HSE06 hybrid DFT run on Cs7Th6Cl31 in R-3 finished: theoretical least direct gap = 4.83 eV
HSE06 hybrid DFT run on chalcopyrite LiInTe2 finished: theoretical least direct gap = 2.31 eV [experiment: band gap 1.46 eV (chalcopyrite)]
DFT (PBE) run on KNa5O3 in C2/m finished: theoretical least direct gap = 1.56 eV
DFT (PBE) run on Cs2LiGaF6 in P-3m1 finished: theoretical least direct gap = 6.15 eV
HSE06 hybrid DFT run on Cd(OH)Cl in P6_3mc finished: theoretical least direct gap = 4.05 eV
HSE06 hybrid DFT run on PbCO3 in R3m finished: theoretical least direct gap = 4.85 eV [experiment: PbCO3 (Pnma): band gap 4.4 eV]
HSE06 hybrid DFT run on KPrO2 in R-3m (remark: 4f levels left out) finished: theoretical least direct gap = 5.12 eV
HSE06 hybrid DFT run on ordered K0.4Na2.6Bi in I4/mmm finished: theoretical least direct gap = 0.25 eV
r2SCANh run on Mg2ZnWO6 in R3 finished: theoretical least direct gap = 4.38 eV, theoretical band gap with spin-orbit coupling = 4.23 eV, density = 6.20 g/cm³, energy above competing phases = 37 meV/atom
HSE06 hybrid DFT run on RbOH·H2O in Cmc2_1 finished: theoretical least direct gap = 6.20 eV
HSE06 hybrid DFT run on vacancy-ordered double perovskite Cs2TeBr6 finished: theoretical least direct gap = 2.81 eV
r2SCAN+rVV10 run on zinc-blende ZnTe finished: theoretical least direct gap = 1.83 eV [experiment: band gap 2.2 eV (approximate)]
HSE06 hybrid DFT run on brannerite-type ThTi2O6 finished: theoretical least direct gap = 4.99 eV, density = 6.11 g/cm³, energy above competing phases = -2 meV/atom [experiment: density 6.13 g/cm³ (synthetic, calcined hydroxides, X-ray diffraction)]
HSE06 hybrid DFT run on RbTlAu2S4 in P4/mnc finished: theoretical least direct gap = 2.17 eV, density = 6.35 g/cm³, energy above competing phases = 49 meV/atom
HSE06 hybrid DFT run on Cs2MgF4 in I4/mmm finished: theoretical least direct gap = 8.38 eV, density = 4.59 g/cm³, energy above competing phases = 5 meV/atom
HSE06 hybrid DFT run on NaCoO2 in Fd-3m finished: theoretical least direct gap = 4.23 eV
HSE06 hybrid DFT run on RbCdZrF7 in Cmcm finished: theoretical least direct gap = 7.55 eV
rev-vdW-DF2 run on MoSeI in F-43m finished: theoretical least direct gap = 0.94 eV
DFT (PBE) run on PbAs2S4 in P1 finished: theoretical least direct gap = 1.61 eV
HSE06+D3 run on Mn2CrHf2N5 in R3m finished: theoretical least direct gap = 2.35 eV, density = 8.58 g/cm³
HSE06 hybrid DFT run on Na2HgHfF8 in I-4 finished: theoretical least direct gap = 5.70 eV
HSE06+D3 run on Sc2O2ClF in Pmmn finished: theoretical least direct gap = 6.05 eV, density = 3.34 g/cm³, energy above competing phases = 45 meV/atom
HSE06 hybrid DFT run on Al2(BO3)F3 in R32 finished: theoretical least direct gap = 7.11 eV
HSE06 hybrid DFT run on RuOsTe4 in P2/m finished: theoretical least direct gap = 1.55 eV
r2SCAN+rVV10 run on Li2CuO2 in Immm finished: theoretical least direct gap = 1.82 eV
HSE06 hybrid DFT run on AgAlSiS4 in Pc finished: theoretical least direct gap = 4.18 eV
HSE06 hybrid DFT run on RaBaFe2O5 in C2 finished: theoretical least direct gap = 4.14 eV
r2SCAN+U run on CsZnFeF6 in Imma finished: theoretical least direct gap = 2.82 eV
r2SCAN meta-GGA run on GdO(OH) in Pmn2_1 finished: theoretical least direct gap = 4.34 eV
HSE06+D3 run on PdCl2 in C2/m finished: theoretical least direct gap = 2.80 eV, density = 4.30 g/cm³, energy above competing phases = 20 meV/atom [experiment: PdCl2 (rhombic, Pnnm): density 4 g/cm³]
HSE06+D3 run on cubic K2ReBr6 finished: theoretical least direct gap = 2.70 eV, density = 4.63 g/cm³ [experiment: density 4.4 g/cm³ (J1_1 type, X-ray density)]
r2SCAN meta-GGA run on BiFeO3 in P2/c finished: theoretical least direct gap = 2.50 eV